Computed values

| compound | space group | case | functional | remark | result |
|---|---|---|---|---|---|
| La-Pt-Sn compound La2PtSn2 | No. 12 | (010) slab, film thickness 4.6 Å | hybrid DFT (HSE06) | - | theoretical band gap 0.00 eV |
| ordered InP0.4As0.6 | No. 119 | - | DFT-PBEsol | - | elastic stiffness constant C44 37.72 GPa; Hill-averaged Poisson ratio 0.294; HV (empirical estimate) 4.291 GPa; polycrystalline longitudinal elastic wave velocity vl 4.296 km/s; aggregate shear-wave velocity VS 2.319 km/s; Debye temperature from elastic constants 256.7 K |
| chromium indium chloride Cr2InCl6 | No. 162 | (11-20) slab, film thickness 12.4 Å | DFT (LDA) | doubtful: the gap is so narrow that the bands may be crossed or inverted | theoretical band gap 0.07 eV |
| cadmium mercury telluride Cd2HgTe3 | No. 9 | (010) slab, film thickness 13.8 Å | hybrid DFT (HSE06) | - | E_vac − E_VBM 5.63 eV |
| titanium tin platinum selenide Ti2SnPtSe8 | No. 12 | - | MACE-MPA-0 (machine-learned potential) | doubtful: it includes the strain energy of another functional's geometry | formation energy per atom -0.68 eV/atom |
| Tl2AgAsSe4 | No. 1 | neutral point defect As_{Tl} (next to 1 Ag, 1 As, 6 Se and 2 Tl), simulation box of 32 atoms | DFT-PBEsol | - | mean outward relaxation of the nearest neighbours around the defect -0.204 Å; maximum host-atom displacement Δr_max 1.701 Å |
| Ti2Mo | I4/mmm | (001) surface, 4.7 Å film | DFT (LDA) | doubtful: it includes the strain energy of another functional's geometry | γ_surf 1.70 J m-2 |
| ordered Ga0.5Al0.5Se0.875S0.125 | No. 156 | neutral point defect Va_{Ga} (site 4 of 4), 48-atom supercell, referenced to the pure elements | r²SCAN+rVV10 | doubtful: it includes the strain energy of another functional's geometry | ΔEf 2.03 eV |
| lithium iron chloride LiFeCl4 | No. 82 | - | SCAN+rVV10 | doubtful: it includes the strain energy of another functional's geometry | formation energy per atom -1.45 eV/atom |
| Ca-Ir-Al compound Ca2Ir2Al3 | No. 12 | - | DFT (r2SCAN) | - | formation energy per atom -0.77 eV/atom |
| ordered PtSe1.5Te0.5 | - | neutral point defect Va_{Pt} (next to 5 Se and 1 Te) in a sheet, 24-atom supercell, referenced to the pure elements | HSE06+D3(BJ) | doubtful: it includes the strain energy of another functional's geometry | ΔEf 3.26 eV |
| Ir-Pd compound Ir5Pd | No. 164 | (10-10) slab, film thickness 7.0 Å | BLYP | doubtful | density of states within about 0.2 eV of the Fermi energy 1.232 states/eV per atom |
| Ti-W compound Ti3W4 | - | (0001) slab, thickness ≈ 13 Å, indexed as {111} in the underlying cubic cell | optB86b-vdW | - | work function φ 4.75 eV |
| Pt3SnS4Se4 | No. 8 | - | HSE06+D3(BJ) | - | theoretical minimum vertical band gap 0.913 eV |
| Sc6GeTe5 | No. 12 | (010) slab, film thickness 12.2 Å | hybrid DFT (HSE06) | - | work function φ 3.17 eV |
| Fe-Ir-Pd compound FeIr2Pd | No. 166 | (11-20) slab, film thickness 8.1 Å | TM | - | density of states within about 0.2 eV of the Fermi energy 1.164 states/eV per atom; spin polarization P close to the Fermi level 0.99 %; max. atomic spin moment ms 2.930 μ_B |